First-principles data

According to TM, CdO [Fm-3m, No. 225] (+1.6% biaxial strain in (001), no Poisson relaxation) has a DOS within ~0.2 eV of EF of 0.238 states/eV per atom, a mean Fermi velocity ⟨vF⟩ of 2.117 10⁵ m/s, an energy difference ΔE with respect to the unstrained lattice of 6.228 meV per atom and a mean in-plane normal stress in the tension-positive convention of 4.800 GPa.